DFT results

Within r2SCAN molecular dynamics, a recoiling Se atom in WSe2 (2H polytype, bonded to 3 W, 150-atom cell at 0 K, at r2SCAN+rVV10's lattice, kicked along [-1 0.24 0.76 0.03], 38° from pointing at a bonded neighbour, on a line that passes 1.0 Å from the Se atom 3.1 Å ahead, one trajectory after a recoil of 27.1 eV) is found to have a PKA displacement magnitude Δr(t = 5.48 fs) of 0.44 angstrom, a PKA displacement magnitude Δr(t = 8.34 fs) of 0.67 angstrom, a PKA displacement magnitude Δr(t = 12.93 fs) of 1.00 angstrom, a PKA displacement magnitude Δr(t = 18.13 fs) of 1.32 angstrom, a PKA displacement magnitude Δr(t = 28.34 fs) of 1.80 angstrom and a PKA displacement magnitude Δr(t = 42.79 fs) of 2.27 angstrom.

a shorted capacitor of wurtzite GaN (0001) between VO2-ended SrVO3(001) electrodes (8 cation planes thick, cubic perovskite SrVO3 strained to fit the film, abrupt single-domain model) was studied in RPBE on r2SCAN+rVV10 geometries (remark: not checked against measurements; an electrode reconstructed; sensitive to spin; a band edge is near the Fermi level in r2SCAN+rVV10, so carriers may spill into the film), where its internal electric field along the film normal (positive along the polarization) equals -8.3 MV/cm.

Within HSE06 ΔSCF on r2SCAN+rVV10 geometries, a C atom (bonded to 2 H and 2 C; C-C 1.52 to 1.54 Å) of intact adsorbed (benzene)(1,3-cyclohexadiene)ruthenium on dehydrated amorphous SiO2 with strained, exposed Si sites and 1.4 free OH/nm² (coverage 0.69 per nm²) (remark: its lab check passed, but had no case like this; one small patch, and a learned potential made the glass; the surface is metastable, as it has a lower form) is found to have a C 1s BE (vs. E_vac of the adsorbate-free surface, one-point calibration to experiment) of 290.87 eV.

Within rev-vdW-DF2, gaseous TiC16H38N2O4, the monomer of Ti2(C7H17N2O)2(OiPr)6 (C7H17N2O has SMILES CN(C)CC([O-])CN(C)C) (from the crystal with space group C2/c, 4 formula units per primitive cell, hypothetical packing copied from the Zr analogue, an ordered model of a disordered crystal) is found to have a net dipole moment of 1.38 D.

the aqueous cleavage of the Si-N bond of Si(OSi(OH)3)(OH)2-NHSiH3 (a cluster model of nitride with silica on it) by F⁻ with NH4⁺ (3 further explicit waters, etchant at 1 mol/L, its parts already together, associative path) was studied in r2SCAN-D4/SMD//B3LYP-D4 (remark: this method missed its lab check; in ωB97M-V/SMD it lies below a neighboring minimum, so is no barrier from that side), where its Gibbs free energy of TS3 (H transfer) relative to the separated reactants at 25 °C equals 6.7 kJ/mol and its ΔG_TS4 relative to the sum of the isolated reactants (Si-N scission, T = 25 °C) equals 14.5 kJ/mol.

Within r2SCAN+rVV10, a C adatom on Al(110) is found to have a dTS(ad–Al), shortest, lowest-barrier hop of 1.97 angstrom, an adatom height at the transition state of the easiest hop, relative to the clean surface's outermost atom of 0.13 angstrom, a Bader charge at the transition state of the lowest-barrier hop of -3.08 e and an adatom local spin magnetic moment, magnitude, by Hirshfeld analysis at the saddle of the minimum-barrier hop of 0.00 μ_B.

lateral F diffusion within the coincidence-lattice interface of Cu(111) on N-terminated TiN(111) (matched at 4:3 surface cells, rotated by 30°, TiN strained by -2.4% and -2.4%) was studied in PBEsol (remark: the same calculation in r2SCAN missed its lab check; an idealized interface; some host atoms leave their sites in the lowest form), where its activation energy in the easiest direction minus the bulk value equals -0.27 eV and its Qgb,min − Q_bulk + E_seg equals -1.00 eV.

Within HSE06, the gallium-lanthanum pair (Ga_Hf–La_Zr) in ordered Hf0.5Zr0.5O2 (No. 7) (polar orthorhombic phase, Hf and Zr in alternate (001) planes, charge -1, spin 1/2, about C1 symmetry, nucleus: Ga with 5 O at 1.89 to 2.10 Å, part of the defect, 2.69 Å from the atom with the most spin) (remark: this charge is never the stable one; the isotropic part lacks core polarization) is found to have a Fermi contact term for ⁶⁹Ga of -29.1 MHz and a dipolar hyperfine coupling T(⁶⁹Ga) (A∥ = A_iso + 2T) of 0.26 MHz.